DFT results

We ran r²SCAN on a neutral vacant nitrogen site (site 1 of 2) in Hf₄CN₃ (space group Cmmm) (supercell of 32 atoms) and found that its density of states within about 0.4 eV of the Fermi energy is 0.249 states/eV per atom.
When LaRhGe3 (space group Fmm2) (under +1.2% of biaxial strain in the (110) plane (on the ordered crystal's own axes)) is calculated with r²SCAN, the density of states within about 0.4 eV of the Fermi energy is 0.309 states/eV per atom.
We ran GGA-PBE on a neutral vacant nitrogen site (next to 6 W) in TaW₂N₃ (space group P6̄m2) (supercell of 24 atoms) and found that its density of states within about 0.4 eV of the Fermi energy is 0.293 states/eV per atom.
When ZrTiInC (space group P6̄m2) is calculated with revPBE, the density of states within about 0.4 eV of the Fermi energy is 0.356 states/eV per atom.
When ordered Zr₀.₅Ti₀.₅Si₂ (space group F222) is calculated with DFT-LDA, the density of states within about 0.4 eV of the Fermi energy is 0.374 states/eV per atom.
We ran GGA-PBEsol on ordered CdS₀.₅Se₀.₅ (space group R3̄m) and found that its density of states within about 0.4 eV of the Fermi energy is 0.125 states/eV per atom.
When VRu₂IrO₈ (space group Pm) is calculated with r²SCAN, the density of states within about 0.4 eV of the Fermi energy is 0.517 states/eV per atom, the spin polarisation of the electronic states near the Fermi level is 19.54 % and the largest local spin magnetic moment μ_spin is 0.887 Bohr magnetons.
When Ge2NbTiO8 (space group C222) is calculated with r²SCAN (remark: doubtful), the density of states within about 0.4 eV of the Fermi energy is 0.263 states/eV per atom and the spin polarisation of the electronic states near the Fermi level is 78.38 %.
When Ge substituting for As in Mg2AgCuAs2 (space group P-4m2) (1 in 8) is calculated with AM05, the density of states within about 0.4 eV of the Fermi energy is 0.159 states/eV per atom.
We ran rSCAN on MoW2GeSi5 (space group Cm) and found that its density of states within about 0.4 eV of the Fermi energy is 0.115 states/eV per atom.
When a sheet of V3CrO4Br4 is calculated with PBE+rVV10L+U (remark: doubtful: the run may have ended in a false, metastable or unconverged electronic or spin state), the density of states within about 0.4 eV of the Fermi energy is 0.340 states/eV per atom and the spin polarisation of the electronic states near the Fermi level is 100 %.
We ran r²SCAN on lead on the gallium site (next to 2 N) in Ga₄NAs₂Sb (space group Pmm2) (substituted fraction x = 1/16) and found that its density of states within about 0.4 eV of the Fermi energy is 0.084 states/eV per atom.
When a neutral vacant nickel site in Co₂NiSi₆ (space group C2/m) (supercell of 36 atoms) is calculated with GGA-PBE, the density of states within about 0.4 eV of the Fermi energy is 0.272 states/eV per atom.
We ran SCAN on HfZrTaNb2N5 (space group Imm2) and found that its density of states within about 0.4 eV of the Fermi energy is 0.360 states/eV per atom.
When a neutral cobalt interstitial in fluorite-type cobalt disilicide (space group Fm3̄m) (supercell of 24 atoms) is calculated with DFT-LDA, the density of states within about 0.4 eV of the Fermi energy is 0.348 states/eV per atom.
When NiAuIn2 (space group C2/m) is calculated with GGA-PBEsol, the density of states within about 0.4 eV of the Fermi energy is 0.412 states/eV per atom, the Hill-averaged shear modulus GH is 38.38 GPa, the isotropic Young's modulus in the Voigt–Reuss–Hill (VRH) scheme is 102.8 GPa and the Poisson's ratio (Hill) is 0.340.
We ran AM05 on neutral interstitial carbon in ruthenium (Ru) (supercell of 36 atoms) and found that its density of states within about 0.4 eV of the Fermi energy is 0.769 states/eV per atom.
We ran DFT-LDA on arsenic on the sulfur site (next to 3 Ta) in TaMoS₄ (space group P6̄m2) (substituted fraction x = 1/16) and found that its density of states within about 0.4 eV of the Fermi energy is 0.374 states/eV per atom.
We ran GFN1-xTB (tight binding) on a neutral C-on-Ge antisite in Si2CGe (space group P-4m2) (32-atom cell) and found that its density of states within about 0.4 eV of the Fermi energy is 0.059 states/eV per atom.
When a two-dimensional structure of ordered HfS₀.₇₅TeSe₀.₂₅ is calculated with GGA-PBEsol, the density of states within about 0.4 eV of the Fermi energy is 0.155 states/eV per atom.
When SnGe (space group Imm2) is calculated with GGA-PBEsol (remark: doubtful: it relaxed to a cell whose proportions differ from the given one's by over 8%), the density of states within about 0.4 eV of the Fermi energy is 0.102 states/eV per atom.
We ran GGA-PBE on ordered Hf₀.₅Ti₀.₅VO₄ (space group Pmmm) (remark: doubtful) and found that its density of states within about 0.4 eV of the Fermi energy is 0.408 states/eV per atom and its spin polarisation of the electronic states near the Fermi level is 96.32 %.
When orthorhombic dimolybdenum carbide is calculated with PW91, the density of states within about 0.4 eV of the Fermi energy is 0.555 states/eV per atom.
We ran rev-vdW-DF2 on Se substituting for C (site 3 of 3) in Hf2CN (space group C2) (1 in 9) and found that its density of states within about 0.4 eV of the Fermi energy is 0.227 states/eV per atom.
When ordered PdSe₀.₅S₁.₅ (space group Pc) is calculated with GGA-PBEsol, the density of states within about 0.4 eV of the Fermi energy is 0.154 states/eV per atom.
When BaPbGe₂ (space group C2/m) is calculated with GGA-PBE (remark: doubtful), the density of states within about 0.4 eV of the Fermi energy is 0.462 states/eV per atom.
When SbGaSe₂Te (space group R3m) is calculated with PBE+D3(BJ), the density of states within about 0.4 eV of the Fermi energy is 0.193 states/eV per atom.
We ran GGA-PBEsol on carbon on the nitrogen site in titanium nitride (TiN) (space group I4/mmm) (12.5% C-doped, under -0.75% (001) epitaxial strain) and found that its density of states within about 0.4 eV of the Fermi energy is 0.370 states/eV per atom.
When HfTaSi (space group Fmmm) is calculated with GGA-PBE, the density of states within about 0.4 eV of the Fermi energy is 0.534 states/eV per atom.
We ran GGA-PBE on Fe₂Pt₃PdNi₂ (space group Cmmm) and found that its density of states within about 0.4 eV of the Fermi energy is 0.921 states/eV per atom, its spin polarisation of the electronic states near the Fermi level is -49.35 % and its largest local spin magnetic moment μ_spin is 3.220 Bohr magnetons.
When MgCu2-type HfMo₂ is calculated with WC, the density of states within about 0.4 eV of the Fermi energy is 0.588 states/eV per atom.
We ran rVV10 on a neutral silicon antisite on the carbon site in GeSi₄C (space group P3m1) (supercell of 24 atoms) and found that its density of states within about 0.4 eV of the Fermi energy is 0.104 states/eV per atom.